{"formula": "NH-terminated TiN(111) with NH at every N site of the next layer", "case": "reaction N-H* + ZnEt2 → N-ZnEt* + C2H6 (first ligand exchange), surface supercell of 0.93 nm²", "xc": "r2SCAN+rVV10", "zero-point vibrational energy (ZPVE) correction to the barrier height, measured from the adsorbed state [eV]": -0.12, "difference in zero-point energy between the transition state and the separated reactants [eV]": -0.11, "ZPE correction to the adsorption energy of the unreacted adsorbed state [eV]": 0.01, "ZPE(separated products) − ZPE(separated reactants) [eV]": 0.02}
{"formula": "(0001) surface of fluorinated α-Al₂O₃, 15.3 F atoms/nm²", "case": "ligand transfer F* + Si(CH3)3(OCH3) → OCH3* + SiF(CH3)3, which hands OCH3 to a top Al atom (originally bonded to 3 O and 3 F), cell area 1.37 nm²", "xc": "r2SCAN+rVV10", "ΔZPE of activation from the adsorbed state [eV]": -0.03, "ΔZPE‡ (separated reactants → TS) [eV]": -0.03, "ZPE correction to the adsorption energy before reaction [eV]": 0}
{"formula": "Si(111)-(2×2) in the adatom/rest-atom reconstruction, adsorbate-free", "case": "etch step COF2(g) → COF (on 1 Si) + F (on 1 Si) (COF2 breaking its C-F bond), cell area 1.54 nm²", "xc": "r2SCAN+rVV10", "remark": "other bonds change too; the path starts from an adduct; the saddle covers only a later part of the step", "change in activation energy on including zero-point energy, with the barrier taken from the path's initial configuration [eV]": -0.07}
{"formula": "SiO₂(101) (α-cristobalite, 4.9 single silanols/nm²)", "case": "reaction O-H* + BCl3 + MeNH2 → O-BCl2* + MeNH2·HCl (first ligand exchange), simulation cell of area 1.63 nm²", "xc": "r2SCAN+rVV10", "remark": "the saddle covers only a later part of the step", "zero-point correction to the activation barrier (from the start of the path) [eV]": -0.02, "zero-point vibrational energy (ZPVE) correction to the transition state energy with respect to the isolated reactants [eV]": 0.16}
{"formula": "4H-SiC(0001) terminated by OH at full coverage, one per top Si atom", "case": "reaction O-H* + WF6 → O-WF5* + HF (first ligand exchange), surface supercell of 0.98 nm²", "xc": "r2SCAN+rVV10", "remark": "on the hexagonally stacked one of this polytype's two terraces", "zero-point vibrational energy (ZPVE) correction to the barrier height, measured from the adsorbed state [eV]": -0.06, "difference in zero-point energy between the transition state and the separated reactants [eV]": -0.05, "ZPE(separated products) − ZPE(separated reactants) [eV]": -0.08}
{"formula": "H-covered Ge(110) surface, apart from the reacting sites", "case": "reaction SiCl3* + H* → SiCl2* + HCl(g) (elimination from an adsorbed fragment; the group's Cl leaves with the other site's H) at two bonded surface atoms (Ge-SiCl3 and Ge-H), surface supercell of 1.36 nm²", "xc": "r2SCAN+rVV10", "zero-point vibrational energy correction to the barrier height [eV]": -0.09}
{"formula": "bare (110)-oriented GaSb substrate", "case": "etch step *Ga + *SbH2 + HBr(g) → *Ga-Br + SbH3(g) (HBr turning SbH2 into SbH3; once the site has reacted with 2 HBr), in-plane cell area of 1.58 nm²", "xc": "r2SCAN+rVV10", "remark": "the saddle covers only a later part of the step", "ZPE correction to Ea (adsorbed state → TS) [eV]": -0.05, "zero-point correction to the barrier measured from the separated reactants [eV]": -0.05}
{"formula": "bare Co(0001)", "case": "reaction AlMe2* → AlMe* + Me* (further dissociation; following AlMe3 → AlMe2* + Me*; the grafted Al is bonded to three Co of the surface), 0.84 nm² cell", "xc": "r2SCAN+rVV10", "ZPE correction to Ea (initial state of the path as reference) [eV]": 0.00, "zero-point vibrational contribution to the energy of reaction [eV]": -0.01}
{"formula": "monoclinic HfO₂(1̄11) hydroxylated to 2.3 terminal OH/nm² and 2.3 bridging OH/nm²", "case": "reaction O-H* + AlBr3 → O-AlBr2* + HBr (first ligand exchange), simulation cell of area 1.31 nm²", "xc": "r2SCAN+rVV10", "remark": "other bonds change too; the saddle covers only part of the step; the saddle may be that of another motion", "zero-point correction to the activation barrier (from the start of the path) [eV]": -0.02, "zero-point vibrational energy (ZPVE) correction to the transition state energy with respect to the isolated reactants [eV]": 0.01}
{"formula": "diamond(100)-(2×1), with one H on each dimer atom", "case": "etch step (*C)2(*CH)CH + CH3(g) → (*C)2(*CH)C• + CH4(g) (CH3• taking H), 1.01 nm² cell", "xc": "r2SCAN+rVV10", "ZPE correction to Ea (adsorbed state → TS) [eV]": -0.06, "zero-point correction to the barrier measured from the separated reactants [eV]": -0.05, "zero-point energy correction to the adsorption energy prior to reaction [eV]": 0.02, "ΔE_ZPE (separated reactants → separated products) [eV]": 0.06}
{"formula": "hydroxylated β-Ga₂O₃(010) with 5.8 μ1-OH and 5.8 μ-OH per nm²", "case": "etch step *Ga + *OH + HF(g) + H2O(g) → *Ga-F + H2O(g) + H2O(g) (HF turning OH into H2O, with H2O as the proton's relay), in-plane cell area of 1.37 nm²", "xc": "r2SCAN+rVV10", "remark": "the saddle covers only a later part of the step", "zero-point correction to the activation barrier (from the start of the path) [eV]": -0.06, "zero-point correction to the barrier measured from the separated reactants [eV]": 0.15}
{"formula": "β-Si₃N₄(0001) terminated with 6.0 NH₂ and 6.0 NH groups per nm²", "case": "reaction Si-N-H* + BCl3 → Si-N-BCl2* + HCl (next cycle's ligand exchange; following N-H* + SiCl4 → N-SiCl3* + HCl and then N-SiCl3* + NH3 → N-SiCl2(NH2)* + HCl and then N-SiCl2(NH2)* + NH3 → N-SiCl(NH2)2* + HCl and then N-SiCl(NH2)2* + NH3 → N-Si(NH2)3* + HCl; the grafted Si is bonded to one NH of the surface), simulation cell of area 1.50 nm²", "xc": "r2SCAN+rVV10", "ΔZPE (adsorbed reactants → transition state) [eV]": -0.04, "zero-point vibrational energy (ZPVE) correction to the transition state energy with respect to the isolated reactants [eV]": 0.06, "ZPE correction to the pre-reaction adsorption energy [eV]": 0.10, "ZPE contribution to ΔE_rxn (separated products relative to separated reactants) [eV]": -0.10}
{"formula": "hydroxylated rutile SnO₂(110) at terminal and bridging OH coverages of 4.7 and 4.7 per nm²", "case": "reaction O-Sn(iPr)(NMe2)2* + H2O → O-Sn(iPr)(NMe2)(OH)* + HNMe2 (co-reactant's ligand exchange; following O-H* + Sn(iPr)(NMe2)3 → O-Sn(iPr)(NMe2)2* + HNMe2; the grafted Sn is bonded to one O of the surface), surface supercell of 1.29 nm²", "xc": "r2SCAN+rVV10", "remark": "sensitive to the slab's thickness", "zero-point vibrational energy (ZPVE) correction to the barrier height, measured from the adsorbed state [eV]": -0.09, "difference in zero-point energy between the transition state and the separated reactants [eV]": 0.01, "ZPE correction to the adsorption energy of the unreacted adsorbed state [eV]": 0.10}
{"formula": "AlN (101̄0) surface, otherwise clean", "case": "reaction H2O(g) + H* → OH* + H2(g) (exchange with a surface group; the molecule's H atom bonds to the surface group's H atom, and the rest of the molecule stays on the surface) at a surface Al atom, surface supercell of 1.23 nm²", "xc": "r2SCAN+rVV10", "zero-point vibrational energy (ZPVE) correction to the barrier height, measured from the adsorbed state [eV]": -0.10, "difference in zero-point energy between the transition state and the separated reactants [eV]": 0.01, "ZPE correction to the adsorption energy of the unreacted adsorbed state [eV]": 0.11, "ZPE(separated products) − ZPE(separated reactants) [eV]": -0.11}
{"formula": "GaP (110) surface, no adsorbates", "case": "etch step (*F)(*PH)GaF2 → the surface without it + GaF3(g) (GaF3 leaving; once the site has reacted with 3 HF), cell area 1.25 nm²", "xc": "r2SCAN+rVV10", "remark": "it's only for a move to another site; the saddle may be that of another motion", "ΔE_ZPE for the activation barrier [eV]": -0.02}
{"formula": "hydroxylated monoclinic ZrO2(-111), with 2.3 terminal OH, 2.3 bridging OH and 2.3 H2O per nm²", "case": "reaction O-H* + AlCl3 → O-AlCl2* + HCl (first ligand exchange), 1.33 nm² cell", "xc": "r2SCAN+rVV10", "remark": "other bonds change too", "ΔZPE (adsorbed reactants → transition state) [eV]": -0.10, "zero-point vibrational energy (ZPVE) correction to the transition state energy with respect to the isolated reactants [eV]": -0.09, "ZPE contribution to ΔE_rxn (separated products relative to separated reactants) [eV]": -0.10}
{"formula": "amorphous InGaZnO4 with 6.9 OH per nm²", "case": "reaction O-H* + AlEt3 → O-AlEt2* + C2H6 (first ligand exchange), 1.16 nm² cell", "xc": "r2SCAN+rVV10", "remark": "one patch of a glass that a learned potential made", "ΔZPE (adsorbed reactants → transition state) [eV]": -0.10, "zero-point vibrational energy (ZPVE) correction to the transition state energy with respect to the isolated reactants [eV]": -0.09, "ZPE correction to the pre-reaction adsorption energy [eV]": 0.01, "ZPE contribution to ΔE_rxn (separated products relative to separated reactants) [eV]": 0.05}
{"formula": "2×2 In adatom structure of clean InN(0001)", "case": "reaction PH3(g) → PH2* + H* (dissociative adsorption; PH2 goes to the In rest atom and H to the In adatom) at an adatom and the nearest rest atom (bare In and bare In), surface supercell of 1.30 nm²", "xc": "r2SCAN+rVV10", "remark": "its electronic state is in doubt; the surface has already gained unpaired spins", "zero-point vibrational energy (ZPVE) correction to the barrier height, measured from the adsorbed state [eV]": -0.15, "ZPE correction to the adsorption energy of the unreacted adsorbed state [eV]": 0.08}
{"formula": "non-crystalline AlOF", "case": "ligand transfer F* + NbCl5 → Cl* + NbFCl4, which hands Cl to a top Al atom (originally bonded to 4 F and 2 O), cell area 1.39 nm²", "xc": "r2SCAN+rVV10", "remark": "one site of one small amorphous model; the starting site has a lower form", "ΔZPE of activation from the adsorbed state [eV]": -0.02, "ΔZPE‡ (separated reactants → TS) [eV]": 0.02, "ZPE correction to the adsorption energy before reaction [eV]": 0.03, "ZPVE correction to ΔE_rxn (separated products relative to separated reactants) [eV]": -0.01}
{"formula": "GaAs (110) surface, otherwise clean", "case": "reaction CH3* + H* → CH4(g) (recombinative desorption) at two bonded surface atoms (Al-CH3 and As-H), surface supercell of 1.35 nm²", "xc": "r2SCAN+rVV10", "zero-point vibrational energy correction to the barrier height [eV]": -0.06, "zero-point vibrational energy (ZPVE) correction to the reaction energy for forming the separated products [eV]": 0.04}
{"formula": "otherwise clean InP(110)", "case": "reaction C2H5* + H* → C2H6(g) (recombinative desorption) at two top atoms that face each other across a trough (In-C2H5 and P-H), 1.47 nm² cell", "xc": "r2SCAN+rVV10", "zero-point vibrational energy correction to the barrier height [eV]": -0.07, "zero-point vibrational energy (ZPVE) correction to the reaction energy for forming the separated products [eV]": 0.06}
{"formula": "bare bixbyite In₂O₃(111) slab", "case": "etch step CH2F2(g) → CH2F (on 1 O) + F (on 2 In) (CH2F2 breaking its C-F bond), in-plane cell area of 1.78 nm²", "xc": "r2SCAN+rVV10", "ZPE correction to Ea (adsorbed state → TS) [eV]": -0.08, "zero-point correction to the barrier measured from the separated reactants [eV]": -0.05, "zero-point energy correction to the adsorption energy prior to reaction [eV]": 0.03, "ΔE_ZPE for forming the product from the separated reactants [eV]": 0.03}
{"formula": "Ni(111) clean surface", "case": "reaction CoCp(CO)2 → Co(C5H5)(CO)* + CO* (dissociative adsorption), surface supercell of 0.83 nm²", "xc": "r2SCAN+rVV10", "zero-point vibrational energy (ZPVE) correction to the barrier height, measured from the adsorbed state [eV]": -0.02, "difference in zero-point energy between the transition state and the separated reactants [eV]": -0.07, "ZPE correction to the adsorption energy of the unreacted adsorbed state [eV]": -0.05, "difference in zero-point energy between the product and the separated reactants (product minus reactants) [eV]": -0.06}
{"formula": "otherwise adsorbate-free Si₀.₅Ge₀.₅(001) 2×1 surface, epitaxially strained to Si (−2.0%)", "case": "reaction SiHCl* → SiH* + Cl* (decomposition of an adsorbed fragment; the group's Cl moves to a surface Si atom that is two bonds from its site) bridging the two atoms of one dimer (Si and Si), surface supercell of 2.36 nm²", "xc": "r2SCAN+rVV10", "remark": "one random arrangement of the alloy", "zero-point vibrational energy correction to the barrier height [eV]": -0.03, "zero-point vibrational contribution to the energy of reaction [eV]": -0.01}